Simulation summary

formula & space group & case & functional & remark & result \\
\hline
amorphous oxide with a metal composition of In:Ga:Zn = 1:3:2 & - & O atom (bonded to 1 In and 3 Zn; to 1 In and 2 Zn without the defect; 2.97 Å from the defect) at interstitial H (charge -1; as a hydroxyl; nearest metals Ga at 2.4 Å, Ga at 2.7 Å, Ga at 2.7 Å, In at 2.7 Å and In at 2.8 Å) & HSE06 on r²SCAN geometries & such values missed their lab check; a learned potential made the glass; metals trap two of the electrons, and in HSE06 such forms are almost never as stable as charge +1 & ¹⁷O QCC (C_Q) -2.61 MHz \\
orthorhombic C1 Mo2 & Pbcn, No. 60 & hafnium diffusion by exchange with a vacancy, Mo-site substitution plus Mo vacancy, a < c < b cell convention & r2SCAN meta-GGA & not checked against measurements; activation energies built on it missed their lab check & in-plane migration barrier, (010) plane 2.60 eV; upper bound on the migration barrier for three-dimensional diffusion 2.79 eV; energy of the highest solute–vacancy exchange transition state above the lowest-energy solute–vacancy pair 1.81 eV \\
β-Ga2O3 & C2/m & Rh on Ga's site, charge +2, spin 1, on the Ga site with 6 O at a mean 2.00 Å, about Cs symmetry, nucleus: Ga with 4 O at 1.81 to 1.91 Å, 3.41 Å from the atom with the most spin, mean of 2 alike & PBEsol on HSE06 geometries & the isotropic part lacks core polarization & Fermi contact term for ⁶⁹Ga -12.0 MHz; axial hyperfine coupling constant b of ⁶⁹Ga (with A∥ = a + 2b) 0.91 MHz \\
dissociation of adsorbed SiH₂I₂ into adsorbed SiH₂I and I on Br-covered, Si-terminated tetragonal WSi₂(112) (6.4 Br nm⁻²) & - & cell cross-section 1.24 nm^2 & r²SCAN+rVV10//rev-vdW-DF2 & the same calculation in rev-vdW-DF2 missed its lab check on clean surfaces' barriers; the surface itself rearranges; the layer has a lower arrangement that the search missed; the layer rearranges into a higher form than its reference, and a lower one may exist & transition-state energy relative to the adsorbed reactant 2.03 eV \\
cubic ordered In₀.₂₅Al₀.₇₅As & P4̄3m, No. 215 & substitutional tantalum impurity at the aluminum site, alloy with ordered site occupancies, growth conditions best suited to forming the defect, μ_Ta − μ_Ta(elemental) = -0.93 eV, μ_Al − μ_Al(elemental) = -0.91 eV & r²SCAN with HSE06 band edges & the defect may not keep this charge in a larger cell; not checked against measurements & formation energy in the -2 charge state with the Fermi level at the valence band maximum 7.62 eV \\
amorphous oxide with a metal composition of In:Ga:Zn = 4:2:3 & - & O atom (bonded to 3 In; 3.14 Å from the defect) at an O vacancy with one H 3.7 Å away (charge -1; as H on metal; the missing O was bonded to 1 In, 1 Ga and 2 Zn; the metals nearest to the vacant site are Zn at 1.6 Å, In at 2.0 Å, In at 2.2 Å, Zn at 2.3 Å and Ga at 3.0 Å) & HSE06 on r²SCAN geometries & such values missed their lab check; a learned potential made the glass; it may ionize in a larger cell; metals trap two of the electrons, and in HSE06 such forms are almost never as stable as charge +1 & ¹⁷O QCC (C_Q) 6.14 MHz \\
third transition state in the aqueous cleavage of the Si-O bond of Si(OH)F2-OSi(OH)3 (a cluster model of SiO2) by HF with HCl & - & 3 further explicit waters, etchant at 1 mol/L, its parts already together, associative path; at this point: Si-O breaks & B3LYP-D4/C-PCM & - & length of the Si–O bond to the leaving group 2.177 Å; magnitude of the imaginary wavenumber 121 cm-1 \\
zinc-blende Si₀.₅Ge₀.₅ & - & substitutional nickel impurity at the silicon site, an ordered alloy, charge -2, spin 1, about C3v symmetry, nucleus: Ni with 4 Ge at 2.33 Å, part of the defect and with the most spin & DD-PBE0 on HSE06 geometries & transition-metal guests' couplings missed their lab check; much of the isotropic part may be the PAW potential's error; the orbital term is left out, and may be large & Fermi contact term for ⁶¹Ni 15.2 MHz \\
single chromium adatom on a bare TiC(100) surface & - & - & r²SCAN+rVV10 & this method missed its lab check on metal adatoms & E_ads (vs. isolated atom, negative = bound) -2.010 eV \\
Sn-O bond breaking in Sn(OH)₃-OGa(OH)₂(H₂O) by aqueous HF, as a cluster model of an oxide of In, Ga, Zn or Sn (IGZO, ITO and the like) & - & microsolvated by 3 extra waters, 1 mol/L etchant, metal binds the entering ligand first & ωB97M-V/C-PCM//B3LYP-D4 & this method missed its lab check; the metal has fewer neighbors than in many solids, so may react far more easily than its film; the metal may hold too few waters; ωB97M-V's barriers on metals are below measured ones; forms with a further bridge, which can be much lower, were left out & decadic logarithm of the Eyring–Polanyi rate per bond in s⁻¹ at 25 °C with etchant at 1 mol dm⁻³ 2.3 \\
reaction of the F⁻ ion with Si(SiH₃)₃-H (a cluster model of Si) in water that breaks the Si-H bond & - & 6 additional explicit H₂O, etchant at 1 mol L⁻¹, associative reaction path & ωB97M-V/SMD//B3LYP-D4 & this method missed its lab check & gas-phase electronic component of the free-energy barrier at 25 °C 41.3 kJ mol⁻¹; continuum solvation contribution to ΔG‡ at 25 °C 30.6 kJ mol⁻¹; ΔZPE term of the free-energy barrier ΔG‡ at 25 °C -3.6 kJ mol⁻¹; thermal enthalpy correction to ΔG‡ (excluding ZPE) at 25 °C 2.4 kJ mol⁻¹; ΔG‡ − ΔH‡ at 25 °C (entropic term, −TΔS‡) 46.7 kJ mol⁻¹ \\
hydroxylated monoclinic ZrO₂ (1̄11) facet with 4.5 μ-OH groups per nm² & - & surface O atom (bonded to H and Zr, and to Si of the adsorbate; donating an H bond to Cl; 0.9 Å above the adsorbate-free surface's top heavy atom) beside intact adsorbed Si2Cl6, at a coverage of 0.75/nm² & HSE06 ΔSCF on r²SCAN+rVV10 geometries & its lab check passed, but had no case like this; partly dissociated, with a bond stretched by over 18%; a bond of the surface opens & O 1s binding energy (referenced to the vacuum level of the adsorbate-free surface, calibrated to one measured line) 536.92 eV; ΔEB(O 1s) relative to the substrate line 2.29 eV \\
Ru(0001), with a quarter layer of O in hcp hollows (2×2) & - & band of the umbrella of CH3 bonded to N (mixed with the antisymmetric deformation of CH3 bonded to N; 7 modes per cell) at the reacting site after the step Hf(NMe2)4 → Hf(NMe2)3* + NMe2*, 1.0 nm² cell & r²SCAN+rVV10 & such values missed their lab check in r2SCAN+rVV10; the product may have lower forms & lowest harmonic frequency in the band 1409 cm-1; position of the band's highest-lying mode in the harmonic approximation 1439 cm-1 \\
oxidation of the Al–As bond in the AlAs cluster model Al(OH)₂(H₂O)-AsH₂ by H₂O₂ in aqueous solution & - & 3 extra explicit H2O, [etchant] = 1 M, multistep oxidation pathway & r²SCAN-D4/SMD//B3LYP-D4 & this method missed its lab check; the change with temperature is unreliable; the metal has fewer neighbors than in many solids, so may react far more easily than its film; the metal may hold too few waters; ωB97M-V's barriers on metals are below measured ones & decadic logarithm of the Eyring–Polanyi rate per bond in s⁻¹ at 80 °C with etchant at 1 mol dm⁻³ 9.6 \\
short-circuited Mo(110)/HfO₂(001)/Mo(110) capacitor with a polar Pca2_1 film & - & 8 cation planes thick, bcc Mo strained to fit the film, abrupt single-domain model, polarization counted from cubic fluorite, with 1/2 O removed for each outermost cation at its top interface, at the bottom electrode & r²SCAN+rVV10 & this method missed its lab check; includes any change in the interface's bonding & electron barrier with polarization pointing away from the electrode minus that with it pointing toward the electrode -0.74 eV; effective electrode screening length (λ_eff) -0.061 Å \\
W(110) surface with a 1/2 ML (2×1) oxygen overlayer in threefold sites & - & surface W atom (bonded to H, 2 O and 10 W; 1.1 Å below the adsorbate-free surface's top heavy atom) beside the adsorbed product of the step N2H4 → NHNH2* + H* (N2H4 dissociates at a bond to H), at a coverage of 0.88/nm² & r²SCAN ΔSCF on r²SCAN+rVV10 geometries & its lab check passed, but had no case like this; the product may have lower forms & W 4f7/2 BE (vs. EF, one-point calibration to experiment) 31.81 eV; ΔEB(W 4f7/2) relative to the substrate line 0.42 eV; initial-state part of BE(W 4f7/2) − BE(substrate W 4f7/2) 0.49 eV; final-state component of the W 4f7/2 CLS (referenced to the substrate line) -0.07 eV \\
Ge–O bond cleavage in Ge(OH)₃-OSiH₃ (a cluster model of SiGe oxide) by HF in aqueous solution & - & 4 additional explicit H₂O, etchant at 1 mol L⁻¹, associative reaction path & ωB97M-V/SMD//B3LYP-D4 & this method missed its lab check; the change with temperature is unreliable & largest free energy barrier at 80 °C measured from the reactants or any preceding minimum 50.9 kJ mol⁻¹; decadic logarithm of the Eyring–Polanyi rate per bond in s⁻¹ at 80 °C with etchant at 1 mol dm⁻³ 5.3 \\
amorphous In-Zn-O with In:Zn = 2:1 & - & In atom (bonded to 5 O; 3.17 Å from the defect) at an O vacancy holding two H (charge 0; as two H on metals; the missing O was bonded to 3 In and 1 Zn; nearest metals In at 2.0 Å, In at 2.1 Å, In at 2.4 Å, Zn at 2.7 Å and In at 3.3 Å) & r2SCAN meta-GGA & not checked against measurements; a learned potential made the glass; with the core hole its sign may differ & In 1s XPS binding energy shift (initial-state approximation) referenced to the mean of all In sites in the defect-free film -0.09 eV; In 1s BE shift (initial state only, same atom, defective minus pristine) -0.10 eV \\
the gas-phase protolysis ZrCl4 + (CH3)3CNH2 → Zr((CH3)3CNH)Cl3 + HCl & - & - & transition-state theory with Eckart tunneling on ωB97M-V//ωB97X-D3(BJ) & this method missed its lab check on rates & log10 of the ratio of reaction rate to collision rate at 100 °C in the high-pressure limit -11.8; log10 of the ratio of reaction rate to collision rate at 200 °C in the high-pressure limit -10.3; log10 of the ratio of reaction rate to collision rate at 300 °C in the high-pressure limit -9.3; log10 of the ratio of reaction rate to collision rate at 400 °C in the high-pressure limit -8.6 \\
amorphous In-Zn-O with In:Zn = 1:1 & - & O atom (neighbours Zn at 1.93 Å (which has 3 O), In at 2.19 Å (6 O), In at 2.20 Å (6 O), In at 2.32 Å (5 O); 2.56 Å from the defect) at an O vacancy (charge +2; the missing O was bonded to 2 In and 2 Zn; nearest metals Zn at 2.4 Å, In at 2.5 Å, Zn at 2.7 Å, In at 2.8 Å and Zn at 2.9 Å) & r2SCAN meta-GGA & such values missed their lab check; a learned potential made the glass & ¹⁷O QCC (C_Q) 2.42 MHz; ηQ 0.41 \\
(101)-oriented alpha-cristobalite SiO₂ with 4.9 Q3 Si-OH surface sites per nm² & - & band of the O-H stretch of weakly hydrogen-bonded OH bonded to Si (one mode per cell) at the reacting site after the step O-H* + SiMe3(NEt2) → O-SiMe2(NEt2)* + CH4, supercell cross-section 1.6 nm² & rev-vdW-DF2 & the product may have lower forms & avg. bond length (stretching bonds) 0.979 Å \\
bare NiSi(010), in the setting Pnma, whose b is the shortest axis & - & C atom (bonded to 2 H, N and C; C-N 1.49 Å, C-C 1.52 Å; one of 2 alike) of intact adsorbed SiH2(NEt2)2, coverage 0.44 per nm² & r²SCAN ΔSCF on r²SCAN+rVV10 geometries & not checked against measurements; the thin slab distorts; the surface is metastable, as it has a lower form & core-level C 1s binding-energy shift (relative to C bonded to 2 H, N and C in gaseous SiH2(NEt2)2, after adding the adsorbate-free surface's work function) -0.59 eV; initial-state part of the C 1s shift (relative to C bonded to 2 H, N and C in gaseous SiH2(NEt2)2, after adding the adsorbate-free surface's work function) 1.62 eV; final-state (screening) part of the C 1s shift (relative to C bonded to 2 H, N and C in gaseous SiH2(NEt2)2, after adding the adsorbate-free surface's work function) -2.21 eV \\
HfO2 & Pca21 & Mg on Hf's site next to Sc on Hf's site, charge 0, spin 1/2, about C1 symmetry, nucleus: Sc with 6 O at 2.02 to 2.26 Å, part of the defect, 4.17 Å from the atom with the most spin & r²SCAN on HSE06 geometries & transition-metal guests' couplings missed their lab check; a lower, rearranged state exists; the electron may be partly the host's own & isotropic ⁴⁵Sc hyperfine coupling constant A_iso -0.74 MHz; (A∥ − a_iso)/2 for the ⁴⁵Sc nucleus 0.58 MHz \\
tetragonal SrTiO₃ & - & substitutional silver impurity at the titanium site, charge 0, spin 1/2, about C1 symmetry, nucleus: O with 1 Ti at 1.85 Å, 1 Ag at 2.11 Å and 2 Sr at 2.58 to 2.64 Å, 2.11 Å from the atom with the most spin & r²SCAN on HSE06 geometries & this charge is never the stable one; some of the distortion may be the host's own & ¹⁷O quadrupole coupling constant -4.22 MHz; net spin within the atom's Voronoi cell 0.182 electrons \\
fluorinated anatase TiO₂ (101), terminal F density 5.2 nm⁻², bridging F density 5.2 nm⁻² & - & Cl atom (bonded to Hf; one of 4 alike) of intact adsorbed HfCl4, at a coverage of 0.86/nm² & r²SCAN ΔSCF on r²SCAN+rVV10 geometries & not checked against measurements & Cl 2p3/2 binding energy shift relative to Cl bonded to Hf in gas-phase HfCl₄ -1.68 eV; Cl 2p3/2 BE shift, initial-state part (reference: Cl bonded to Hf in gas-phase HfCl₄) -0.70 eV; core-hole screening part of the Cl 2p3/2 CLS relative to Cl bonded to Hf in an isolated HfCl₄ molecule -0.98 eV \\
the gas-phase dissociative ionization e⁻ + Co(CF3)(CO)4 → Co(CF3)(CO)3 + CO⁺ + 2 e⁻ & - & - & r²SCAN-D4//ωB97X-D3(BJ) & not checked against measurements; a ground state's spin is unsure & thermodynamic energy threshold E_thr at 0 K 15.50 eV \\
interstitial O near the interface of amorphous Al2O3 on amorphous InGa3Zn2O8 & - & 6.9 Å into the amorphous InGa3Zn2O8 from interface 2, bonded to 2 O at charge +2, bonded to 1 Ga + 2 In at charge -2 & TASK & one site in one model; a metastable level in HSE06; includes a wider rearrangement of the stack; the defect moves or rebonds away from this site; its depth differs with its charge; the same calculation in HSE06 missed its lab check & defect level (+1/-2) above EV of a-InGa₃Zn₂O₈ 0.56 eV \\
transition state of the gas-phase abstraction W((CH3)3CN)2(N(CH3)2)2 + OH → W(CH3C(CH2)(CH3)N)((CH3)3CN)(N(CH3)2)2 + H2O & - & doublet PES & ωB97X-D3(BJ) & - & magnitude of the imaginary wavenumber 1149 cm-1; Hirshfeld partial charge summed over the first reactant's atoms 0.14 e; summed atomic spin populations Σρ_spin of the reactant 1 fragment 0.41 \\
gas-phase protolysis of the aluminum complex Al(CH₃CH(CH₃)O)(CH₃)₂ by CH₃CH₂OH to give Al(CH₃CH₂O)(CH₃)₂ + CH₃CH(CH₃)OH & - & - & transition-state theory with Eckart tunneling on PW6B95-D3(BJ)//ωB97X-D3(BJ) & the same calculation in ωB97M-V missed its lab check on rates; overstated, as the saddle lies below the reactants & base-10 logarithm of the limiting high-pressure rate constant k∞ in cm³ molecule⁻¹ s⁻¹ at 100 °C -9.7; base-10 logarithm of the limiting high-pressure rate constant k∞ in cm³ molecule⁻¹ s⁻¹ at 200 °C -9.9; base-10 logarithm of the limiting high-pressure rate constant k∞ in cm³ molecule⁻¹ s⁻¹ at 300 °C -10.6; base-10 logarithm of the limiting high-pressure rate constant k∞ in cm³ molecule⁻¹ s⁻¹ at 400 °C -11.3 \\
transition state of the gas-phase protolysis Pt(CH3)3Cp + HBr → Pt(CH3)2CpBr + CH4 & - & singlet PES, step 2/2 & ωB97X-D3(BJ) & - & Pt-C bond length (bond that breaks during the reaction) 2.53 Å; Mayer bond order of the reaction's scissile Pt–C bond 0.35; H-Br bond length (bond that breaks during the reaction) 2.47 Å; Mayer bond order of the reaction's scissile H–Br bond 0.13; platinum–bromine distance for the bond that the reaction forms 3.44 Å; Mayer bond order of the Pt–Br bond formed in the reaction 0.23 \\
otherwise H-covered Si(110) & - & loss peak (mostly the Si-H stretch of SiH bonded to three Si) in the infrared difference spectrum (after less before, reacting groups only, field normal to the surface, 20 cm-1 line width) of the step Si2H6(g) → SiH3* + SiH3* (at two bonded surface atoms (bare Si and bare Ge)), 1.3 nm² cell & r²SCAN+rVV10 & not checked against measurements; the product may have lower forms & IR intensity loss per cell (equivalent single line of the same peak height) 11 km/mol \\
FeCl₂ (101̄4) surface & - & reaction Fe(NH3)2* + 2 Cl* → Fe vacancy + FeCl2(NH3)2(g) at a top Fe atom (originally bonded to 5 Cl), 1.50 nm^2 surface supercell & HSE06-D3(BJ)//r²SCAN+rVV10 & not checked against measurements; includes a rearrangement of the surface; the vacancy's form may be peculiar to r2SCAN+rVV10 & E_des of the etch product 3.21 eV \\